orthorhombic Ti-Nb-Mo compound TiNbMo5 (Fmm2, No. 42) by r2SCAN+SOC -> theoretical E_gap 0.00 eV
orthorhombic C5H3At2N (Fmm2, No. 42) by optB88-vdW -> cell volume per atom 16.6 Å3/atom
orthorhombic niobium aluminum nitride (Nb3AlN) (Cmcm, No. 63), on the lattice of Nb3GaN by DFT (r2SCAN) -> average nearest-neighbour interatomic distance 2.270 angstrom, mean distance between the aluminum site and the 8 closest atoms 2.700 angstrom
orthorhombic Ti2TaAlIr4Pt8 (Fmm2, No. 42), on the lattice of Ti2TaAlIr4Co8 by DFT (r2SCAN) -> average nearest-neighbour interatomic distance 2.586 angstrom, mean distance between the platinum site and the 12 closest atoms 2.627 angstrom
tetragonal Ag2AlBSe4 (I-4, No. 82) by SevenNet-l3i5 (machine-learned potential) -> elastic constant C44 18.74 GPa, Poisson's ratio (Voigt–Reuss–Hill average) 0.372, longitudinal sound velocity v_l (polycrystalline) 3.880 km/s, speed of sound (shear waves, polycrystal) 1.749 km/s, θ_D^el 208.0 K
orthorhombic tungsten aluminum oxide (WAlO4) (Cmmm, No. 65), -0.75% biaxial strain in the (001) plane by DFT (r2SCAN) -> maximum first-shell bond length around tungsten 2.005 angstrom, strain along the (001) plane normal 0.514 %
orthorhombic Ba-Zn-Hg-In compound Ba6Zn2HgIn3 (Immm, No. 71), +2.25% shear strain between [010] and [100] by DFT (r2SCAN) -> average nearest-neighbour interatomic distance 3.592 angstrom, shortest In nearest-neighbour distance 3.593 angstrom, maximum first-shell bond length around indium 3.673 angstrom
tetragonal KTiF2Cl2 (P4/mmm, No. 123) by MACE-MPA-0 (machine-learned potential) -> G_H 17.08 GPa, aggregate Young's modulus Y (VRH) 45.56 GPa, elastic constant C11 117.6 GPa, elastic constant C12 10.28 GPa, elastic constant C13 14.36 GPa, elastic constant C33 98.50 GPa
trigonal Cu-Pd-Au compound CuPdAu7 (P312, No. 149) by DFT-PBEsol -> cell volume per atom 16.4 Å3/atom
monoclinic CaOF (C2/m, No. 12), +1.2% biaxial strain in the (001) plane by DFT (r2SCAN) -> total energy per atom referenced to zero strain 1.703 meV/atom, ⟨σ_∥⟩ (tension positive) 1.715 GPa
hexagonal yttrium nickel silicide (YNi3Si2) (P6/mmm, No. 191) by PET-OMat-S (machine-learned potential) -> lowest zone-center optical phonon frequency (negative if imaginary) 57.91 1/cm
monoclinic Hf2TiSiO8 (P2/m, No. 10) by hybrid DFT (HSE06) -> theoretical minimum direct band gap 3.836 eV
Hf4Pt4BiSb3 (Fmm2) by HSE06+D3(BJ) -> cell volume per atom 21.7 Å3/atom
orthorhombic vanadium cadmium oxide (V4CdO10) (Amm2, No. 38) by HSE12 -> magnetic moment per atom 0.13 μ_B/atom
orthorhombic Hg2Cd2STe3 (Pmmm, No. 47) by DFT (r2SCAN) -> cell volume per atom 26.5 Å3/atom
tetragonal MgCo2AsP (I4mm, No. 107) by DFT-PBEsol -> cell volume per atom 13.5 Å3/atom